| formula | space group | functional | remark | formation enthalpy [eV/atom] |
|---|---|---|---|---|
| Ga$_{5}$AlN$_{6}$ | P31m, trigonal | PBE+D3(BJ) | doubtful: it includes the strain energy of another functional's geometry | -0.7 |